First-principles data

Task: estimate the HSE06 result for orthorhombic TiTaSi2 (space group Immm, orthorhombic).
Answer: calculated VBM–CBM gap 0.0 eV